DFT results

orthorhombic Pd8Sn2B (space group Immm) | r2SCAN | interband ε2 (0.5 eV): 71 | interband ε2 (0.75 eV): 50 | interband ε2 (1 eV): 30 | interband ε2 (1.25 eV): 21 | interband ε2 (1.5 eV): 18 | interband ε2 (2 eV): 14
orthorhombic Sr2Pd5Si4 (space group Cmce) | r2SCAN | electrons per atom (filled shells, Pd 4d): 9.3 | band centre from the Fermi level (filled shells, Pd 4d): -3.95 eV | electrons per atom (filled shells, Si 3p): 3.0 | band centre from the Fermi level (filled shells, Si 3p): -3.62 eV
MgRhOsO6 (space group P42nm) | r2SCAN shifted to the HSE06 gap | calculated onset above band gap: 0.01 eV | onset of direct absorption at 10 per μm: 0.88 eV | direct absorption at 589 nm: 61 per μm | efficiency of an ideal solar cell 0.5 μm thick by direct absorption: 25.5 %
monoclinic SrY2RhO6 (space group P21/c) | HSE06 | calculated band gap: 1.87 eV
tetragonal La2PtZn3Al4 (space group P-4m2) | r2SCAN | reflectance (450 nm): 53 % | reflectance (550 nm): 56 % | reflectance (633 nm): 57 % | reflectance (650 nm): 56 %
monoclinic (HCl)(HI) (space group Cm) | r2SCAN+rVV10 | field gradient Vzz (I): 91.8 ×10²¹ V/m² | field gradient's asymmetry (I): 0.19 | quadrupole coupling size (I): 1528 MHz | highest NQR line (I): 455 MHz | field gradient Vzz (Cl): 28.5 ×10²¹ V/m² | field gradient's asymmetry (Cl): 0.14
monoclinic Rb4GeSiS6 (space group Cm) | r2SCAN+rVV10 | hole mass (along b): 3.9 m_e | hole mass (at 20° from the normal to the ab plane): 5.4 m_e | hole mass (at 2° from [10−1]): 6.1 m_e
monoclinic UGe3S6 (space group P21/m) | r2SCAN+rVV10 | calculated band gap: 0.35 eV
orthorhombic BaNb8O14 (space group Pbam) | r2SCAN shifted to the HSE06 gap | refractive index at 589 nm (along a): 3.24 | refractive index at 589 nm (along b): 3.10 | refractive index at 589 nm (along c): 3.53
monoclinic LiEu2Fe2N3 (space group C2/c) | r2SCAN | electrons per atom (filled shells, Eu 5d): 1.3 | band centre from the Fermi level (filled shells, Eu 5d): -3.44 eV | electrons per atom (filled shells, Eu 4f): 6.8 | band centre from the Fermi level (filled shells, Eu 4f): -0.39 eV | electrons per atom (filled shells, Fe 3d): 6.4 | band centre from the Fermi level (filled shells, Fe 3d): -3.56 eV
La2PdO4 (space group P4/ncc) | r2SCAN | hole mass (in the ab plane): 23 m_e | hole mass (along c): 0.46 m_e
Nb2CrSi2 (space group P4/mbm) | r2SCAN | mean Bader basin volume (Nb): 14.9 Å³ | mean Bader basin volume (Cr): 12.7 Å³ | mean Bader basin volume (Si): 16.5 Å³
orthorhombic LaBiGeO5 (space group Pbca) | r2SCAN | nearest neighbours (Ge–O): 1.75 Å | nearest neighbours (Bi–O): 2.13 Å | nearest neighbours (La–O): 2.45 Å
monoclinic Ag2GeTe3 (space group Cc) | r2SCAN+rVV10 | distance to the next valence band: 0.02 eV
orthorhombic Ni5RhIn3Sn3 (space group Pmm2) | r2SCAN | width of hyperbolic range: 0.00 eV | mean interband ε2 from 800 to 2500 nm: 29
Hf2Cu7 (space group C2/m) | r2SCAN | interband ε2 (0.5 eV): 86 | interband ε2 (0.75 eV): 51 | interband ε2 (1 eV): 39 | interband ε2 (1.25 eV): 38 | interband ε2 (1.5 eV): 33 | interband ε2 (2 eV): 19
monoclinic V4Mo2C3As3 (space group C2/c) | r2SCAN | volume: 12.3 Å³/atom
RbNaTcF6 (space group P-31c) | r2SCAN | quadrupole coupling size (Na): 1.60 MHz | highest NQR line (Na): 0.798 MHz | field gradient Vzz (Tc): 0.98 ×10²¹ V/m² | field gradient's asymmetry (Tc): 0.00 | quadrupole coupling size (Tc): 3.07 MHz | highest NQR line (Tc): 0.512 MHz
hexagonal Ca3Ga2Al3 (space group P63/mmc) | r2SCAN | quadrupole coupling size (Al): 2.78 MHz | highest NQR line (Al): 0.833 MHz
monoclinic C8H24Cl2N4 (space group P21/c) | r2SCAN+rVV10 | elastic constant (C11): 14.5 GPa | elastic constant (C12): 5.8 GPa | elastic constant (C13): 14.5 GPa | elastic constant (C22): 25.6 GPa | elastic constant (C23): 8.4 GPa | elastic constant (C33): 24.2 GPa
Y2NiIr (space group Fm-3m) | r2SCAN | interband ε2 (0.5 eV): 43 | interband ε2 (0.75 eV): 40 | interband ε2 (1 eV): 32 | interband ε2 (1.25 eV): 17 | interband ε2 (1.5 eV): 12 | interband ε2 (2 eV): 9.5
Fr2PoBr2Cl4 (space group I4/mmm) | r2SCAN+rVV10 | energy of formation: -1.55 eV/atom
tetragonal La2Pd4CuP3 (space group P-4m2) | r2SCAN | energy of formation: -0.98 eV/atom
monoclinic K2CeMnO4 (space group P2/m) | r2SCAN+U | electrons per atom (filled shells, Mn 3d): 5.2 | band centre from the valence band top (filled shells, Mn 3d): -2.62 eV | electrons per atom (filled shells, O 2p): 5.0 | band centre from the valence band top (filled shells, O 2p): -2.56 eV